With DFT (PBEsol), we obtain for FeNiCu₂ (space group I4̄m2) a longitudinal speed of sound in a polycrystal of 5.613 km/s, a transverse speed of sound in a polycrystal of 2.828 km/s and an elastic Debye temperature of 423.4 K.